SevenNet-l3i5 (machine-learned potential) gives Co2Ni2SiGe (P3m1) a ΔH_f of -0.4 eV/atom.
PBEsol+D3(BJ) predicts that InGa3Te4 (P3m1) (remark: doubtful: it includes the strain energy of another functional's geometry) has a ΔH_f of -0.2 eV/atom.
r2SCAN gives orthorhombic As1 Ga4 N3 (Pmm2) (remark: doubtful: it includes the strain energy of another functional's geometry) a ΔH_f of -0.3 eV/atom.
MACE-MPA-0 (machine-learned potential) predicts that Ti2AuCu (P4mm) has a ΔH_f of -0.3 eV/atom.
r2SCAN predicts that hexagonal As6 Nb5 (P63/mcm) has a ΔH_f of -0.5 eV/atom.
MACE-MPA-0 (machine-learned potential) gives trigonal C1 Ge1 Nb1 Sn1 (P3m1) a ΔH_f of 0.6 eV/atom.
PBE predicts that rhombohedral Al2 O6 Sn1 Sr1 (R3) has a ΔH_f of -2.5 eV/atom.
r2SCAN gives PdNiGeSi (Pm) (remark: doubtful: it includes the strain energy of another functional's geometry) a ΔH_f of -0.4 eV/atom.
PET-OMat-S (machine-learned potential) gives B3NAsSb (P3m1) a ΔH_f of 0.5 eV/atom.
PET-OMat-S (machine-learned potential) gives trigonal Cr1 Mo2 N4 W1 (P3m1) a ΔH_f of -0.4 eV/atom.
PBEsol predicts that orthorhombic ordered Sn0.75Si0.25O2 (Pmmm) has a ΔH_f of -1.9 eV/atom.
BLYP gives monoclinic CaCH2O3Cl (C2/m) (remark: doubtful: it includes the strain energy of another functional's geometry) a ΔH_f of -1.7 eV/atom.
LDA gives GaVGe2 (P63mc) (remark: doubtful: it includes the strain energy of another functional's geometry) a ΔH_f of 0.3 eV/atom.
PET-OMat-S (machine-learned potential) predicts that tetragonal C1 N1 Nb1 Zr1 (P4/mmm) has a ΔH_f of -1.0 eV/atom.
LDA predicts that rhombohedral O8 Si3 Ti1 (R3m) (remark: doubtful: it includes the strain energy of another functional's geometry) has a ΔH_f of -3.0 eV/atom.
revTPSS predicts that tetragonal Al2 Nb1 Ni4 Ti1 (P4/mmm) (remark: doubtful: it includes the strain energy of another functional's geometry) has a ΔH_f of -0.5 eV/atom.
PBE gives TiS (P-6m2) (remark: doubtful: it includes the strain energy of another functional's geometry) a ΔH_f of -1.5 eV/atom. Experimentally, TiS (P63/mmc) has a formation enthalpy of -65 kcal/mol, or -1.41 eV/atom (298 K).
MACE-MPA-0 (machine-learned potential) predicts that Na2BeSiO4 (Pc) has a ΔH_f of -2.6 eV/atom.
PBEsol predicts that tetragonal Ag1 In1 Sn1 (I4mm) has a ΔH_f of 0.0 eV/atom.
PBEsol predicts that orthorhombic As1 P1 Sn1 Zn1 (Pmm2) has a ΔH_f of -0.1 eV/atom.
r2SCAN predicts that cubic Hg3 P4 Sb2 (P-43m) has a ΔH_f of 0.4 eV/atom.
r2SCAN predicts that monoclinic B1 Ga5 P6 (Cm) has a ΔH_f of -0.4 eV/atom.
PBEsol predicts that CdSiCS (P3m1) has a ΔH_f of 0.1 eV/atom.
PET-MAD-S 1.6 (machine-learned potential) gives a freestanding sheet of Mo1 Se4 Zr1 a ΔH_f of -1.0 eV/atom.